[PBEsol ΔSCF on r2SCAN+rVV10 geometries] fluorinated (001) surface of monoclinic HfO2 with a bridging F coverage of 7.6 nm⁻², surface Hf atom (bonded to 4 O and 2 F, and to S of the adsorbate; 1.0 Å below the adsorbate-free surface's top heavy atom) beside intact adsorbed H2S, surface concentration Γ = 0.95 nm⁻² (remark: its lab check passed, but had no case like this; one of several forms of this termination; the surface is metastable, as it has a lower form; less sure for a transition metal in a compound): Hf 4f7/2 BE shift from the substrate signal = 0.06 eV